Simulation summary

We ran r²SCAN on Ti8Mo2Ir (No. 12) and found that its ε′(633 nm) is 1.4 and its imaginary part of the dielectric constant at a wavelength of 633 nm is 24.
When ordered TiGa0.5Al1.5 (No. 65) is calculated with r²SCAN, the G-modulus is 85.9 GPa, the Young's modulus E is 207 GPa, the Poisson's ratio is 0.21, the density is 4.36 g/cc, the inverse volume compressibility is 117 GPa and the universal anisotropy is 0.13.
We ran r2SCAN+U on Li2CdCoF6 (No. 146) and found that its average cobalt spin moment with its induced spin polarisation included is 3 μB.
When triniobium octabromide (No. 166) is calculated with r2SCAN+rVV10, the average net Bader charge per Nb atom is 1.43 e and the average net Bader charge per Br atom is -0.54 e.
When Sm2ReO5 (No. 85) is calculated with r²SCAN, the stiffness coefficient c11 is 269 GPa, the stiffness coefficient c12 is 128 GPa, the stiffness coefficient c13 is 90.6 GPa, the stiffness coefficient c33 is 195 GPa, the stiffness coefficient c44 is 68.2 GPa and the stiffness coefficient c66 is 65.0 GPa.
When Cs2AuF6 (No. 12) is calculated with r²SCAN, the electron effective mass m* is 15.00 m_e.
We ran r²SCAN on PtInSb (No. 216) and found that its calculated E_gap with SO coupling is 0.00 eV.
When HfZr2Ni4Ge4 (No. 71) is calculated with r²SCAN, the DOS at E_F with SOC is 0.32 per eV per atom.
When Ti3PtO (No. 140) is calculated with r²SCAN, the DOS at E_F with SOC is 0.76 per eV per atom and the cohesive energy E_c including the spin-orbit interaction is 6.02 eV atom⁻¹.
We ran r²SCAN on Y2Ni2Ag (No. 65) and found that its plasma frequency is 4.27 eV, its rms band velocity at the Fermi level is 4.22 ×10⁵ m/s, its product of resistivity and mean free path is 12.0 ×10⁻¹⁶ Ω m², its ω_p,min is 3.96 eV, its largest intraband plasma frequency is 4.56 eV and its resistivity × MFP along the best axis is 10.6 ×10⁻¹⁶ Ω m².
We ran r²SCAN on Sc5ZnGa4 (No. 123) and found that its E_f is -0.6 eV atom⁻¹.
When Mn2TiS4 (No. 74) is calculated with r²SCAN, the average net Bader charge per Mn atom is 1.27 e, the average net Bader charge per Ti atom is 1.87 e and the average net Bader charge per S atom is -1.11 e.